First-principles data

We ran r²SCAN on the (210) surface of ZrNiGe (Pnma) (remark: on (210), next to Ni and Zr) and found that its r2SCAN dissociative adsorption energy of H$_2$ (adjacent fragments) is -1.00 eV.
When HfZr$_2$N$_4$ (hafnium zirconium nitride) (Cmcm, No. 63) is calculated with r²SCAN, the crystallographic density D$_x$ is 8.15 g/cm3, the E$_{hull}$ (compound itself excluded from the hull) is 61 meV atom⁻¹ and the cohesive energy per atom is 7.05 eV per atom.
When Y$_3$ZnN (yttrium zinc nitride) (Pm$\bar{3}$m, No. 221) is calculated with GGA-PBEsol, the shear modulus G is 63 GPa and the Young modulus is 153 GPa.
When a (130)-oriented surface of Hf$_2$ZrGaN (hafnium zirconium gallium nitride) (Cmcm, No. 63) is calculated with RPBE, the RPBE adsorption energy of O is -2.769 eV.